First-principles data

r²SCAN run on CaZnF4 (space group No. 36) finished: hole effective mass along [100] = 1.2 m₀, hole mass parallel to the c-axis = 13 m₀